InVCl$_{2}$F in #123 was studied in r2SCAN+U, where its Cl 3p orbital occupancy per atom equals 5.5, its occupied Cl 3p band center relative to the valence band maximum equals -4.21 eV, its F 2p orbital occupancy per atom equals 5.7 and its occupied F 2p band center relative to the valence band maximum equals -5.05 eV.
Ti5Si3B in P63/mcm was studied in DFT (r2SCAN), where its nearest-neighbour bond length d(Ti–B) equals 2.24 Å, its shortest Ti–Ti bond length equals 2.56 Å and its nearest-neighbour bond length d(Ti–Si) equals 2.62 Å.
K$_{2}$CuVCl$_{6}$ in #5 was studied in r2SCAN+U+rVV10, where its distance to the convex hull equals 21 meV atom⁻¹ and its mass density equals 2.89 g cm⁻³.
Within r2SCAN+U, Ba$_{6}$Y$_{3}$Cu$_{6}$Co$_{3}$O$_{22}$ in #10 is found to have a mean Bader basin volume V$_{Bader}$ of Ba of 21.7 Å³, a mean Bader basin volume V$_{Bader}$ of Y of 11.9 Å³, a mean Bader basin volume V$_{Bader}$ of Cu of 9.8 Å³, a mean Bader basin volume V$_{Bader}$ of Co of 9.6 Å³ and a mean Bader basin volume V$_{Bader}$ of O of 12.3 Å³.
Hf3Zr3TaN8 in R-3m was studied in DFT (r2SCAN), where its nearest-neighbour bond length d(Ta–N) equals 2.14 Å, its nearest-neighbour bond length d(Hf–N) equals 2.23 Å and its nearest-neighbour bond length d(Zr–N) equals 2.29 Å.
Within r2SCAN+rVV10, Am$_{4}$OBr$_{6}$ in #186 is found to have a magnetic moment on the oxygen atom of -0.08 μB.
C$_{7}$H$_{10}$S$_{2}$ in #43 was studied in r2SCAN+rVV10, where its density of states effective mass for electrons equals 5.2 m₀, its effective density of states in the conduction band at 300 K equals 3e+20 per cm³, its energy offset of the second conduction band from the first equals 0.00 eV, its hole effective mass equals 5.0 m₀, its hole density-of-states effective mass equals 4.1 m₀ and its valence-band effective DOS at 300 K equals 2.1e+20 per cm³.
Zr2AgGe2 in P4/mbm was studied in DFT (r2SCAN), where its Zr 4d contribution to N(E$_{F}$) in states per eV per Zr atom equals 0.57, its Ag 4d contribution to N(E$_{F}$) in states per eV per Ag atom equals 0.044, its Ge 4s contribution to N(E$_{F}$) in states per eV per Ge atom equals 0.006 and its Ge 4p contribution to N(E$_{F}$) in states per eV per Ge atom equals 0.099.